Ag1 Co1 F4 [P2/m], Zn_{Co}, 1 in 4
functional: r2SCAN meta-GGA
remark: doubtful: it includes the strain energy of another functional's geometry
substitution energy E_sub: -0.07 eV

Co3 Fe2 Ni3 [P-4m2], Mo_{Fe} (next to 8 Co and 4 Ni), 1 in 8
functional: r2SCAN+rVV10
remark: doubtful: it includes the strain energy of another functional's geometry
substitution energy E_sub: 0.90 eV

Pt5 Zr3 [P4/mmm], Y_{Zr} (14-fold site), 1 in 12
functional: DFT (PBEsol)
remark: doubtful
substitution energy E_sub: 0.22 eV

Ga4 O7 Sr1 [C2/c], Hg_{Ga} (site 1 of 2), 1 in 8
functional: HSE06 hybrid DFT
remark: doubtful: it includes the strain energy of another functional's geometry
substitution energy E_sub: 6.41 eV

Ir1 Nb1 Ni1 Zn1 [I-4m2], Pt_{Ni}, 1 in 8
functional: mBEEF
remark: doubtful: it includes the strain energy of another functional's geometry
substitution energy E_sub: -0.66 eV

C2 Cr1 O6 Rb1 [R-3], B_{C}, 1 in 8
functional: r2SCAN+rVV10
substitution energy E_sub: -1.60 eV

LaCoAl6 [P4/mmm], Ga substituting for Al (5-fold site), 1 in 24
functional: PET-OMAD-S (machine-learned potential)
substitution energy E_sub: -0.60 eV

NaCl-type stannous selenide, Be_{Sn}, 1 in 27
functional: HSE06 hybrid DFT
remark: doubtful: it includes the strain energy of another functional's geometry
substitution energy E_sub: 0.19 eV

La1 O6 Os1 Rb2 [Fm-3m], Ba_{La}, 1 in 4
functional: r2SCAN+SOC
substitution energy E_sub: 2.95 eV

Cr2Se2ClI [Pmm2], S substituting for I, 1 in 4
functional: rSCAN
remark: doubtful: it includes the strain energy of another functional's geometry
substitution energy E_sub: 0.76 eV

C3 Hf4 Mo1 N2 [R-3m], B_{N}, 1 in 6
functional: r2SCAN meta-GGA
remark: doubtful
substitution energy E_sub: 2.68 eV

Mg1 S1 Se1 Zn1 [Cm], Li_{Zn} (site 1 of 3), 1 in 9
functional: DFT (PBEsol)
substitution energy E_sub: 0.42 eV

C5 Mo1 Si2 Ti2 [R3m], Ga_{Si} (site 2 of 2), 1 in 8
functional: HSE06 hybrid DFT
remark: doubtful: it includes the strain energy of another functional's geometry
substitution energy E_sub: 1.20 eV

L12 Pt3In [Pm-3m], Al_{Pt}, 1 in 24
functional: r2SCAN meta-GGA
substitution energy E_sub: -1.75 eV

kesterite-type Cu2ZnGeTe4, S_{Te}, 1 in 16
functional: vdW-DF-C09
remark: doubtful: it includes the strain energy of another functional's geometry
substitution energy E_sub: -0.82 eV

B4 Co4 Fe3 Ni1 [Amm2], Al_{Co} (next to 4 B, 2 Co and 9 Fe), 1 in 12
functional: DFT (PBEsol)
substitution energy E_sub: -0.24 eV